First-principles data

bare Cu(111), ordered monolayer of the phosphonic acid C10H6F17O3P (R-PO(OH)2 → RPO3H* + ½ H2, R = 1H,1H,2H,2H-perfluorodecyl), 3.64 molecules per nm², 2 per cell; r²SCAN+rVV10 on rev-vdW-DF2 geometries (remark: this kind of calculation missed its lab check; such changes were mostly too negative); work function change upon coating 0.45 eV
clean (0001) facet of α-phase Al$_2$O$_3$, ordered monolayer of the phosphonic acid C11H23O3P (R-PO(OH)2 → RPO3H* + H*, R = undec-10-enyl, H* on a surface anion), 5.11 molecules/nm², 1 per cell; rev-vdW-DF2 (remark: this kind of calculation missed its lab check; such changes were mostly too negative; protons moved, so the layer isn't quite the equation's product; includes a rearrangement of the surface); coating-induced vacuum level shift without band bending 0.24 eV
bare monoclinic HfO2(001), ordered monolayer of the phosphonic acid C4H11O3P (R-PO(OH)2 → RPO3H* + H*, R = butyl, H* on a surface anion), 2.53 molecules per nm², 2 per cell; rev-vdW-DF2 (remark: this kind of calculation missed its lab check; such changes were mostly too negative; protons moved, so the layer isn't quite the equation's product; includes a rearrangement of the surface); coating-induced vacuum level shift without band bending -2.19 eV
pristine (101) face of TiO$_2$ in the anatase structure, ordered monolayer of the amine C6H7N (R-NH2 → RNH2*, R = phenyl), 2.58 molecules/nm², 1 per cell; optB88-vdW on rev-vdW-DF2 geometries (remark: this kind of calculation missed its lab check; such changes were mostly too negative); coating-induced vacuum level shift without band bending -1.49 eV